[HISS] wurtzite GaN [P63mc], F on N's site next to interstitial H, net spin 0 μB at charge +3 and 1 μB at charge +2 (remark: one charge is never the lowest (negative U); the pair isn't bound at some charges): ΔQ (+3/+2) = 3.51 amu^½ Å, peak atomic displacement for the +3/+2 charge-state pair = 0.67 Å
[one-shot HSE06 on r2SCAN+rVV10 orbitals and geometries] theta-Al₂O₃ (001) slab model (space group C2/m, 6 cation layers, no substrate), clean slab, indexed to a 11.8 × 2.9 × 5.6 Å bulk cell (remark: not checked against measurements; the k-mesh can miss a band edge): mean electron affinity χ of the two faces, referenced to the bulk conduction band minimum = 4.40 eV
[r2SCAN on HSE06 geometries] ordered Hf₀.₅Zr₀.₅O₂ [No. 7], (V_O + Ga_Hf) complex, polar orthorhombic phase, Hf and Zr in alternate (001) planes, charge 0, spin 1/2, on the O site with 2 Hf and 1 Zr at a mean 2.11 Å, about C1 symmetry, nucleus: O with 1 Hf at 2.03 Å, 1 Ga at 2.05 Å and 1 Zr at 2.15 Å, 2.05 Å from the atom with the most spin (remark: this charge is never the stable one; in a test radical the isotropic part was over 25% off the all-electron value): a_iso(¹⁷O) = -79.0 MHz, uniaxial hyperfine constant b of the oxygen-17 nucleus (A∥ = a + 2b) = -12.6 MHz
[optB88-vdW//rev-vdW-DF2] atomic O on the (100) facet of CoSi terminated by both Co and Si, precovered with 3.4 CO per square nanometre, supercell area of 1.17 nm² (remark: the same calculation in rev-vdW-DF2 missed its lab check on clean surfaces): formation energy referenced to gas-phase H₂O and H₂ = -0.58 eV, E_ads − E_ads(clean surface), positive if weaker = 0.00 eV
[DFT-PBEsol] H at the Σ27 (115)[1-10] symmetric tilt grain boundary in fcc Cu, 1.0 solute atoms per nm² (remark: the same calculation in r2SCAN missed its lab check; may depend on the cell's size): min. E_seg, E(most stable segregation site) − E(most stable site in bulk Cu) = -0.13 eV
[DFT-PBEsol] iridium diffusion along the (101̄2)[12̄10] symmetric tilt grain boundary in hexagonal close-packed ruthenium (remark: the same calculation in r2SCAN missed its lab check): migration energy of the Ir–vacancy pair on Ru sites along [12̄10] = 2.39 eV, migration energy of the Ir–vacancy pair on Ru sites along [101̄1̄] = 2.87 eV
[r2SCAN on r2SCAN+rVV10 geometries] bare β-Si3N4(0001), surface Si atom (bonded to 3 N, and to F of the adsorbate; 0.2 Å below the adsorbate-free surface's top heavy atom; one of 2 alike) beside reacted F2 (split into 2 × F (on Si)), coverage 0.67 per nm² (remark: the surface is metastable, as it has a lower form; other products may be lower): net Bader charge of the silicon atom in the ground state = 3.13 e, Si Bader charge (core-hole state, incl. hole charge) = 3.16 e, spread of initial-state Si 2p3/2 binding-energy shifts over like sites (maximum minus minimum) = 0.17 eV
[HSE06 on r2SCAN geometries] amorphous In-Ga-O with In:Ga = 1:5, O atom (of a hydroxyl; neighbours Ga at 2.03 Å (which has 3 O), Ga at 2.05 Å (5 O), Ga at 2.18 Å (5 O); H at 0.987 Å; 0.99 Å from the defect) at interstitial H (charge -1; as a hydroxyl; nearest metals Ga at 2.5 Å, Ga at 2.5 Å, Ga at 2.6 Å, Ga at 2.6 Å and Ga at 3.0 Å) (remark: such values missed their lab check; a learned potential made the glass; metals trap two of the electrons, and in HSE06 such forms are almost never as stable as charge +1): NQCC C_Q for ¹⁷O = -4.42 MHz, EFG asymmetry parameter η = 0.25
[TASK on r2SCAN geometries] C-doped AlSb (F-43m, 5.4×10²⁰ cm⁻³, 3.12% of Al sites substituted), periodic impurity array (q = 0), undoped r2SCAN+rVV10 latt. params., w/o SOC (remark: not checked against measurements): calculated dopant-induced band-gap change ΔE_g between host-derived band edges = -0.076 eV
[optB88-vdW//rev-vdW-DF2] reaction Si₃H₈* → SiH₃SiH₂* + SiH₃* on Si-terminated NiSi₂(111) whose surface already holds 5.2 CH₂CHCH₂ per nm², supercell area of 1.15 nm² (remark: the same calculation in rev-vdW-DF2 missed its lab check on clean surfaces' barriers; the surface itself rearranges; the layer has a lower arrangement that the search missed; the search may have missed a lower arrangement of the layer; no saddle, and the path may rise further): peak energy of the proposed reaction pathway with respect to the adsorbed reactant = 2.99 eV
[CCSD(T)//ωB97X-D3(BJ)] gas-phase dissociation SiEt3Cl → SiEt2Cl + C2H5 (remark: not checked against measurements): energy required to break the bond at T = 0 K = 3.82 eV
[DD-PBE0 on HSE06 geometries] Ge, (Oᵢ + N_Ge) complex, at the measured lattice, charge 0, spin 1/2, about C1 symmetry, nucleus: Ge with 4 Ge at 2.45 Å, 4.01 Å from the atom with the most spin (remark: the isotropic part lacks core polarization): isotropic ⁷³Ge hyperfine constant = -16.6 MHz, anisotropic ⁷³Ge hyperfine coupling constant b (A∥ = a + 2b) = -1.81 MHz
[r2SCAN on HSE06 geometries] monoclinic HfO₂, (Y_Hf + S_O) complex, charge 0, spin 1/2, on the O site with 3 Hf at a mean 2.08 Å, about C1 symmetry, nucleus: O with 3 Hf at 2.06 to 2.24 Å and 1 S at 2.35 Å, 2.35 Å from the atom with the most spin (remark: this charge is never the stable one; in a test radical the isotropic part was over 25% off the all-electron value): a_iso(¹⁷O) = -65.0 MHz, uniaxial hyperfine constant b of the oxygen-17 nucleus (A∥ = a + 2b) = -45.6 MHz
[hybrid DFT (HSE06)] As-site vacancy near the interface of Al₂O₃ atop As-terminated In₀.₅Ga₀.₅As(001), site 3.8 Å inside In₀.₅Ga₀.₅As from interface 1, where the upper (001) face of In₀.₅Ga₀.₅As, terminated by As, meets Al₂O₃, with 2 Ga and 2 In nearest neighbours (remark: one site in one model): net spin magnetic moment in charge state +2 = 1 Bohr magnetons, smallest Ga-Ga interatomic distance across the vacant site (charge state +2) = 4.69 Å, largest Hirshfeld-projected spin on any one atom, an Ga atom, charge state +2 = 0.44 Bohr magnetons
[HSE06 ΔSCF on r2SCAN geometries] In-Ga-Zn oxide (amorphous, 3:1:1 metal atomic ratio), O atom (neighbours Ga at 1.87 Å (which has 4 O), In at 2.19 Å (5 O), In at 2.26 Å (3 O), In at 2.29 Å (6 O); 2.47 Å from the defect) at an O vacancy with one H 2.7 Å away (charge -1; as H on metal; the missing O was bonded to 2 In and 1 Ga; the metals nearest to the vacant site are In at 1.5 Å, Ga at 1.7 Å, In at 2.9 Å, Zn at 3.2 Å and In at 3.3 Å) (remark: not checked against measurements; a learned potential made the glass; metals trap two of the electrons, and in HSE06 such forms are almost never as stable as charge +1; includes a lasting rearrangement of the glass; without the cell's charged background, about 0.2 eV higher per unit of positive charge): O 1s BE shift vs. mean O BE of the defect-free film = 0.61 eV
[r2SCAN+rVV10] H–Si(100)(2×1) with one Si–H bond per dimer atom, band of the skeletal bend at CH bonded to two C and Si (mixed with the Si-C stretch of CH bonded to two C and Si; bend of CH bonded to two C; the lower in wavenumber of 2 such; one mode per cell) at the reacting site after the step Si-H* + CoCp2 → Si-C5H5* + CoH(C5H5), 1.2 nm² surface cell (remark: not checked against measurements; the product may have lower forms): integrated IR absorption intensity per cell, polarised along the surface normal = 22 km/mol